First-principles data

## PbBr2 [Pnnm]
r2SCAN+rVV10 results
density ρ: 5.62 g cm⁻³
energy relative to competing phases: 48 meV per atom
cohesive energy: 3.03 eV/atom
experimental value: PbBr2 (Pnma): density 6.66 g/cm³ (given as specific gravity), cohesive energy 166.3 kcal/mol

## PbP [Pmma]
r²SCAN results
density ρ: 6.67 g cm⁻³
cohesive energy: 3.07 eV/atom
N(EF): 0.374 per eV per atom

## ordered Ba0.5Sr0.5Al4 [P4/mmm]
r²SCAN results
density ρ: 3.19 g cm⁻³
energy relative to competing phases: 3 meV per atom
cohesive energy: 3.52 eV/atom
N(EF): 0.25 per eV per atom

## Zr2MoTc3 [R-3m]
r²SCAN results
density ρ: 9.15 g cm⁻³
cohesive energy: 6.26 eV/atom
N(EF): 0.893 per eV per atom

## ZrTi2O6 [I-42d]
r²SCAN results
density ρ: 4.65 g cm⁻³
energy relative to competing phases: 49 meV per atom
cohesive energy: 6.98 eV/atom
experimental value: ZrTi2O6 (srilankite, Pbcn): density 4.77 g/cm³

## TbScS3 [Pnma]
r²SCAN results
density ρ: 4.67 g cm⁻³
energy relative to competing phases: 0 meV per atom

## CuHgSCl [Pmc21]
r2SCAN+D4 results
density ρ: 6.22 g cm⁻³
energy relative to competing phases: 13 meV per atom
experimental value: CuHgSCl (orthorhombic): density 6.16 g/cm³ (298 K, experimental density)

## LiNb2ReIn2 [P4/mmm]
PBEsol results
density ρ: 9.59 g cm⁻³
N(EF): 0.36 per eV per atom

## WOCl3 [Imm2]
r2SCAN+D4 results
density ρ: 4.45 g cm⁻³
energy relative to competing phases: -6 meV per atom

## MgCN2 [I-42d]
r2SCAN+rVV10 results
density ρ: 3.52 g cm⁻³
energy relative to competing phases: 538 meV per atom
cohesive energy: 5.03 eV/atom

## Sr2InSbO6 [P21/c]
r²SCAN results
density ρ: 6.30 g cm⁻³
energy relative to competing phases: -45 meV per atom
cohesive energy: 4.98 eV/atom
experimental value: Sr2InSbO6 (cubic, Fm-3m): density 6.34 g/cm³

## Ba2HfS4 [I4/mmm]
r2SCAN+rVV10 results
density ρ: 5.06 g cm⁻³
cohesive energy: 5.61 eV/atom

## Sr2ZnSi2O7 [P-421m]
r²SCAN results
density ρ: 4.10 g cm⁻³
energy relative to competing phases: -22 meV per atom
cohesive energy: 5.88 eV/atom

## Ba2Ga2Se [R-3m]
r2SCAN+rVV10 results
density ρ: 5.23 g cm⁻³
energy relative to competing phases: 22 meV per atom
cohesive energy: 3.93 eV/atom
N(EF): 0.32 per eV per atom

## alpha-CuAlCl4
r2SCAN+D4 results
density ρ: 2.71 g cm⁻³
energy relative to competing phases: 1 meV per atom

## Zr4OsCu [I422]
r²SCAN results
density ρ: 8.73 g cm⁻³
energy relative to competing phases: 37 meV per atom
cohesive energy: 6.03 eV/atom
N(EF): 1.22 per eV per atom

## LiGa2Al2 [I4/mmm]
PBEsol results
density ρ: 3.62 g cm⁻³
N(EF): 0.19 per eV per atom

## BiCl3 [Pnnm]
r2SCAN+D4 results
density ρ: 4.35 g cm⁻³
energy relative to competing phases: 7 meV per atom
experimental value: BiCl3 (Pna21): density 4.75 g/cm³ (printed as specific gravity)

## SnBH3S [P3m1]
r2SCAN+rVV10 results
density ρ: 3.23 g cm⁻³
energy relative to competing phases: 135 meV per atom
cohesive energy: 3.40 eV/atom

## KLuSe2 [R-3m]
r²SCAN results
density ρ: 5.54 g cm⁻³
energy relative to competing phases: -166 meV per atom
cohesive energy: 4.54 eV/atom

## YThC4 [P4/mmm]
r²SCAN results
density ρ: 6.91 g cm⁻³
energy relative to competing phases: 71 meV per atom
cohesive energy: 7.09 eV/atom
N(EF): 0.35 per eV per atom

## BaCd2As2 [P63/mmc]
r2SCAN+rVV10 results
density ρ: 6.24 g cm⁻³
cohesive energy: 2.98 eV/atom

## Pd2HgCd [I4/mmm]
r²SCAN results
density ρ: 12.71 g cm⁻³
cohesive energy: 2.79 eV/atom
N(EF): 0.229 per eV per atom

## KInI2 [R-3m]
r²SCAN results
density ρ: 3.85 g cm⁻³
energy relative to competing phases: 28 meV per atom
cohesive energy: 2.54 eV/atom